Crystal; Theory; Hg 5d electron count per atom (filled states); Centre of gravity of the occupied Hg 5d states with respect to the Fermi energy [eV]; S 3p electron count per atom (filled states); Centre of gravity of the occupied S 3p states with respect to the Fermi energy [eV]
metacinnabar (mercury sulfide); r²SCAN+rVV10; 10; -6.51; 5.0; -2.80